Calculated properties

- Y2VO4(AsO4) (I-4m2), F on O's site: the study of a defect in HSE06 (on r2SCAN's structures) impurity donor depth below the bottom of the conduction band with the HSE06 hybrid functional 1.99 eV, HSE06 trap depth of the deepest defect level, relative to the nearest band edge 1.99 eV
- tetragonal LaO4Ta (I41/a, #88), Zr_La: the study of a defect in HSE06 (with r2SCAN's lattice and size correction) impurity donor depth below the bottom of the conduction band with the HSE06 hybrid functional 1.48 eV, HSE06 acceptor ionisation energy of the defect, measured from the top of the valence band 5.76 eV, HSE06 trap depth of the deepest defect level, relative to the nearest band edge 1.48 eV
- monoclinic K2MoO4 (C2/m, #12), Tc_Mo: the study of a defect in HSE06 (with r2SCAN+rVV10's lattice and size correction) impurity donor depth below the bottom of the conduction band with the HSE06 hybrid functional 2.96 eV, HSE06 acceptor ionisation energy of the defect, measured from the top of the valence band 5.46 eV, HSE06 trap depth of the deepest defect level, relative to the nearest band edge 2.96 eV
- orthorhombic B4O7Pb (Pmn21, #31), F_O: the study of a defect in HSE06 (on r2SCAN's structures) impurity donor depth below the bottom of the conduction band with the HSE06 hybrid functional 0.69 eV, HSE06 acceptor ionisation energy of the defect, measured from the top of the valence band 4.93 eV, HSE06 trap depth of the deepest defect level, relative to the nearest band edge 0.69 eV